Simulation summary

We ran SevenNet-0+D3(BJ) (machine-learned potential) on the cesium chromium oxide Cs₃CrO₈ (space group I-42m, tetragonal) (remark: without LO-TO splitting) and found that its ω_max(Γ) is 909 cm-1.
We ran DFT (PBEsol) on Mg2Sc2Li (space group I4/mmm) (remark: without LO-TO splitting) and found that its ω_max(Γ) is 388 cm-1.
We ran PET-OMat-S (machine-learned potential) on the Co-Pt compound Co₂Pt₇ (space group Fmmm, orthorhombic) (remark: without LO-TO splitting) and found that its ω_max(Γ) is 207 cm-1.
When Mn₄CuC₂As (space group P-6m2, hexagonal) is calculated with PET-OMat-S (machine-learned potential) (remark: without LO-TO splitting), the ω_max(Γ) is 589 cm-1.
When the Co-Ni-Ga compound CoNi₂Ga (space group P4/mmm, tetragonal) (under biaxial strain of -3% in the (001) plane) is calculated with SevenNet-l3i5 (machine-learned potential) (remark: without LO-TO splitting), the ω_max(Γ) is 301 cm-1.
We ran PET-OMAD-S (machine-learned potential) on MgSbTe₂Br (space group C2/m, monoclinic) (remark: without LO-TO splitting) and found that its ω_max(Γ) is 250 cm-1.
When LuPo (space group P63/mmc) is calculated with PET-MAD-S 1.6 (machine-learned potential) (remark: without LO-TO splitting), the ω_max(Γ) is 122 cm-1.
When the indium copper iron telluride InCuFe₂Te₄ (space group I-42m, tetragonal) is calculated with MACE-MPA-0 (machine-learned potential) (remark: without LO-TO splitting), the ω_max(Γ) is 196 cm-1.
We ran DFT (PBEsol) on the Mo-Rh-Ga compound MoRh₆Ga (space group P4/mmm, tetragonal) (remark: without LO-TO splitting) and found that its ω_max(Γ) is 252 cm-1.
When In₅AlP₄As₂ (space group P3m1, trigonal) is calculated with SevenNet-l3i5 (machine-learned potential) (remark: without LO-TO splitting), the ω_max(Γ) is 409 cm-1.
When In₃GaBP₅ (space group R3m, rhombohedral) is calculated with PET-OMat-S (machine-learned potential) (remark: without LO-TO splitting), the ω_max(Γ) is 692 cm-1.
We ran MACE-MPA-0 (machine-learned potential) on Au4MnSe4 (space group I-42m) (remark: without LO-TO splitting) and found that its ω_max(Γ) is 178 cm-1.